[HSE06 with spin–orbit coupling] In0.5625Ga0.4375As/GaAs0.625Sb0.375 on InP(001): electron barrier from the first layer into the second = 0.378 eV, hole barrier from the first layer into the second = -0.342 eV, computed first layer's gap = 0.601 eV, computed second layer's gap = 0.637 eV
[r2SCAN+rVV10] hexagonal zinc oxide (0001)A deposited on hexagonal molybdenum disulfide (0001): work of separation = 0.615 J/m², shortest distance across = 2.58 Å, interface dipole = 0.298 eV